With BEEF-vdW, we obtain for neutral Ge$_\text{Ni}$ (11-fold site) in HfNi$_{3}$Ge$_{2}$ (P6$_{3}$/mmc) (36-atom cell) a density of electronic states g(E) within roughly 0.4 eV on either side of the Fermi level of 0.504 states/eV per atom.
With SevenNet-l3i5 (machine-learned potential), we obtain for In$_{2}$SiO (Fdd2) a volume of 23 Å^3/atom.
Calculations on neutral Al$_\text{i}$ in Hf$_{2}$CoCu$_{3}$Al$_{2}$ (P3m1) (32-atom cell) with r2SCAN+rVV10 yield a density of electronic states g(E) within roughly 0.4 eV on either side of the Fermi level of 0.396 states/eV per atom.
Calculations on the (110) surface of TaPtZn2 (P4mm) (8.0 Å film) with HSE03+SOC yield a theoretical bandgap of 0.0 eV.
With r2SCAN+rVV10, we obtain for W$_\text{Ag}$ in 3R-silver indium oxide (1 in 7) (remark: doubtful: the run may have ended in a false, metastable or unconverged electronic or spin state) a ΔE$_{sub}$ of 2.5 eV.
With PBEsol+D3(BJ), we obtain for Mg$_{7}$CuSi$_{4}$ (P$\bar{1}$) (close pair) a density of electronic states g(E) within roughly 0.4 eV on either side of the Fermi level of 0.278 states/eV per atom.
Calculations on the (100) surface of CaMg5Ag2 (Immm) (7.2 Å film) with HSE06 (remark: doubtful: it includes the strain energy of another functional's geometry) yield a specific surface energy of 0.7 J/m2.
Calculations on Cu$_\text{Au}$ in La$_{2}$Au (Pnma) (1 in 8) with MACE-MPA-0 (machine-learned potential) yield a ΔE$_{sub}$ of 1.4 eV.
With rev-vdW-DF2, we obtain for neutral Bi$_\text{i}$ in Ba$_{3}$Bi$_{4}$O$_{12}$ (Im$\bar{3}$) (38-atom cell, from the pure elements) (remark: doubtful: it includes the strain energy of another functional's geometry) a ΔE$_{f}$ of -3.4 eV.
With r2SCAN, we obtain for neutral V$_\text{C}$ (site 1 of 3) in Zr$_{8}$C$_{4}$O$_{3}$ (C2/m) (30-atom cell, from the pure elements) a ΔE$_{f}$ of 3.3 eV.
With SevenNet-l3i5 (machine-learned potential), we obtain for Si$_\text{P}$ in SrGe$_{2}$P$_{2}$ (R$\bar{3}$m) (1 in 14) (remark: doubtful: it includes the strain energy of another functional's geometry) a ΔE$_{sub}$ of 1.0 eV.
Calculations on Zn substituting for Cu in SrCu4As2 (P42/mnm) (1 in 16) with PET-OMat-S (machine-learned potential) yield a ΔE$_{sub}$ of -0.1 eV.
With r2SCAN+rVV10, we obtain for Fe$_{6}$Al$_{2}$B (P$\bar{6}$2m) a density of electronic states g(E) within roughly 0.4 eV on either side of the Fermi level of 0.493 states/eV per atom, a degree of spin polarisation around E$_{F}$ of -51.90 % and a highest spin moment of any atom of 2.658 μB.
Calculations on the (010) K$_{2}$AuCoO$_{4}$ surface (Amm2) (8.8 Å film) with HSE06 yield an ionization potential of 4.8 eV.
With HSE06, we obtain for the (11-20) surface of TiSiC2 (P3m1) (9.7 Å film) an electron affinity of 2.9 eV.
With HSE06, we obtain for Si substituting for Ga in NiGaSn (F-43m) (1 in 8) a density of electronic states g(E) within roughly 0.4 eV on either side of the Fermi level of 0.270 states/eV per atom.
With HSE06, we obtain for 6H-BaRuO3 (P63/mmc) a density of electronic states g(E) within roughly 0.4 eV on either side of the Fermi level of 0.353 states/eV per atom.
With HSE06, we obtain for CsIBrF (I4/mmm) a ΔH$_{f}$ of -1.5 eV atom⁻¹.
With LDA, we obtain for Pb$_\text{Al}$ in TiSi2-type RuAl$_{2}$ (1 in 32) (remark: doubtful: it includes the strain energy of another functional's geometry) a ΔE$_{sub}$ of 3.3 eV.
Calculations on ordered Mg$_{0.5}$Cd$_{0.5}$Te$_{0.75}$S$_{0.25}$ (Cm) with MACE-MPA-0+D3(BJ) (machine-learned potential) yield a bulk modulus of 43 GPa.
With MACE-MPA-0 (machine-learned potential), we obtain for Ti$_{4}$Zr$_{2}$Co$_{5}$Rh (I4/mmm) a bulk modulus of 153 GPa.
With HSE12s, we obtain for Au$_{2}$Sn$_{2}$Sb (Cmc2$_{1}$) a theoretical bandgap of 0.0 eV.
Calculations on Zn$_\text{Al}$ in orthorhombic silver aluminum oxide (1 in 8) with MACE-MPA-0+D3(BJ) (machine-learned potential) yield a ΔE$_{sub}$ of 5.2 eV.
Calculations on neutral V$_\text{Mg}$ (next to 2 Al and 10 Mg) in Mg$_{14}$AlSn (P312) (48-atom cell) with BEEF-vdW yield a density of electronic states g(E) within roughly 0.4 eV on either side of the Fermi level of 0.446 states/eV per atom.
Calculations on neutral V$_\text{Y}$ in a sheet of YFBr$_{2}$ (36-atom cell, from the pure elements) with AM05 (remark: doubtful: it includes the strain energy of another functional's geometry) yield a ΔE$_{f}$ of 11.8 eV.
Calculations on Sc2ZrO (P63/mmc) with HSE06 yield a theoretical bandgap of 0.0 eV.
With r2SCAN, we obtain for Mg$_{5}$Pt$_{2}$ (C2/c) a density of electronic states g(E) within roughly 0.4 eV on either side of the Fermi level of 0.349 states/eV per atom.
Calculations on AgSe2O5 (P-1) with HSE06+D3(BJ) yield a theoretical maximum bandgap in the neighbourhood of the Fermi energy of 2.546 eV and a theoretical E$_{gap}$ (HOMO-LUMO) of 0.000 eV.
Calculations on the (111) YbPt$_{3}$ surface (Pm$\bar{3}$m) (9.3 Å film) with HISS yield a density of electronic states g(E) within roughly 0.2 eV on either side of the Fermi level of 0.867 states/eV per atom.
Calculations on SrHBr$_{2}$ (Pm) with PBEsol yield a volume of 25 Å^3/atom.
Calculations on the (010) facet of iridium tetrafluoride (IrF$_{4}$) (Fdd2) (16.7 Å film) with r2SCAN yield a total magnetic moment per atom of 0.3 Bohr magnetons per atom.
Calculations on F$_\text{H}$ (next to 2 K and 4 Rb) in ordered Rb$_{0.75}$K$_{0.25}$H (Pm$\bar{3}$m) (1 in 16) with GW (G0W0@r2SCAN) yield a theoretical maximum bandgap in the neighbourhood of the Fermi energy of 5.226 eV and a theoretical E$_{gap}$ (HOMO-LUMO) of 5.226 eV.